[r2SCAN shifted to the HSE06 gap] aragonite-type AmBO3: n(0) = 1.92, high-frequency dielectric constant = 3.70, index of refraction n for 589 nm light = 1.97, Δn(λ → ∞) = 0.155, birefringence Δn at 589 nm = 0.198, Abbe number Vd = 23